Calculated properties

r²SCAN run on Y2ScIr5Si2 (P4/mbm) finished: D_calc = 12.29 g cm⁻³, formation energy with respect to competing phases = 83 meV/atom, cohesive energy of the solid = 6.76 eV/atom, D(E_F) = 0.25 per eV per atom
r²SCAN+D4 run on tetragonal GeSeF₂ (I4̄m2) finished: D_calc = 4.19 g cm⁻³, formation energy with respect to competing phases = 52 meV/atom
r²SCAN run on LaB3N4 (P-6m2) finished: D_calc = 4.20 g cm⁻³, formation energy with respect to competing phases = 152 meV/atom, cohesive energy of the solid = 6.53 eV/atom
r²SCAN run on orthorhombic MgPtGe (Pnma) finished: D_calc = 8.73 g cm⁻³, cohesive energy of the solid = 4.38 eV/atom, D(E_F) = 0.348 per eV per atom
vdW-DF3-opt2 run on trigonal Ag₂IrBr₆ (P3̄1m) finished: D_calc = 6.15 g cm⁻³, formation energy with respect to competing phases = 0 meV/atom, D(E_F) = 0.85 per eV per atom
GGA-PBEsol run on tetragonal TiFeCoAl (P4/nmm) finished: D_calc = 6.66 g cm⁻³, D(E_F) = 0.13 per eV per atom
r²SCAN+rVV10 run on orthorhombic MgCuGe (Pnma) finished: D_calc = 5.61 g cm⁻³, formation energy with respect to competing phases = 28 meV/atom, cohesive energy of the solid = 3.51 eV/atom, D(E_F) = 0.30 per eV per atom
r²SCAN+rVV10 run on monoclinic MgSc₂S₄ (P2/m) finished: D_calc = 2.88 g cm⁻³, cohesive energy of the solid = 5.26 eV/atom